Task: estimate the LAK on r2SCAN geometries result for the P6₃mc phase of GaN with 2.08% of its nitrogen atoms replaced by oxygen (9.2×10²⁰ cm⁻³) (periodic dopants in charge state q = 0, undoped lattice parameters from r2SCAN, w/o SOC) (remark: the same calculation in HSE06 missed its lab check).
Answer: calculated ΔE_g on doping (host-like band edges) -0.100 eV

Task: estimate the HSE06 result for niobium incorporated on the carbon sublattice (Nb_C) in 4H-SiC (4H polytype, C k site, charge state +2, 1 unpaired electron, Nb relaxed off-site) (remark: from a small supercell, whose images affect the defect strongly).
Answer: shortest Nb–C distance among the neighbors of Nb and of its initial site 2.29 Å, Nb–C stretching force constant for the nearest C among the neighbors of Nb and of its initial site 9.0 eV/Å², interatomic distance from Nb to each of its 2 nearest Si among the neighbours of Nb and of its original site 2.33 Å, spring constant for stretching between niobium and each of the 2 closest silicon atoms adjacent to it or to its initial position 16.0 eV/Å², Nb–Si distance for the 3rd nearest Si atom among the neighbors of Nb and of its initial site 2.34 Å and stretching constant k(Nb–Si) for the 3rd nearest Si among atoms neighboring Nb or its starting site 11.7 eV/Å²

Task: estimate the scalar-relativistic r2SCAN result for a free pair of neutral cesium and bismuth atoms (lowest electronic state located, positive if the negative end points away from Bi).
Answer: dipole moment function μ(R) at R = 0.9 Å 0.22 D, dipole moment function μ(R) at R = 1 Å -1.18 D, dipole moment function μ(R) at R = 1.1 Å -2.32 D, dipole moment function μ(R) at R = 1.2 Å -3.30 D, dipole moment function μ(R) at R = 1.3 Å -4.07 D and dipole moment function μ(R) at R = 1.4 Å -4.61 D

Q: What does rev-vdW-DF2 give for the reaction SiBr2I2* → SiBr2I* + I* on Si-terminated NbSi2(10-12) (remark: not checked against measurements)?
A: The reaction energy for separately adsorbed reactants and products is -1.68 eV.

Task: estimate the rev-vdW-DF2 result for the reaction cyclo[CCCH2CHCHCHCHCH]* → cyclo[CCCHCHCHCHCHCH]* + H* on Si-terminated IrSi(011) (axes b < a < c) (remark: this method missed its lab check; the barrier may be far too high, as the path may not begin at the reactant's lowest pose).
Answer: reaction barrier measured from the adsorbed reactant 1.49 eV

Task: estimate the BEEF-vdW on rev-vdW-DF2 geometries result for an ordered monolayer of the phosphonic acid C6H6F9O3P (R-PO(OH)2 → RPO3H* + ½ H2, R = 1H,1H,2H,2H-perfluorohexyl) on pristine (110) facet of Mo (3.58 × 10¹⁴ molecules/cm², 1 per cell) (remark: not checked against measurements).
Answer: reaction energy per molecule relative to the uncoated surface and gas-phase molecules (negative = favorable) -2.78 eV and φ (uncoated substrate) 4.79 eV

Task: estimate the harmonic transition-state theory on optB88-vdW//rev-vdW-DF2 result for the decomposition of surface-bound WCl2 to surface-bound WCl and chlorine adatom on W(110) (remark: the same calculation in rev-vdW-DF2 missed its lab check on barriers).
Answer: log10 of the forward rate coefficient in s⁻¹ at 200 °C 5.3, log10 of the forward rate coefficient in s⁻¹ at 300 °C 6.7, log10 of the forward rate coefficient in s⁻¹ at 400 °C 7.7 and log10(k_rev/s⁻¹) at 300 °C, per site at unit coverages 7.0

Task: estimate the scalar-relativistic r2SCAN result for an isolated pair of neutral Cl and V atoms (lowest electronic state found, relative to the separate atoms) (remark: not checked against measurements).
Answer: interaction energy at a separation of 0.5 Å 831.6 eV, interaction energy at a separation of 0.6 Å 494.4 eV and interaction energy at a separation of 0.7 Å 304.3 eV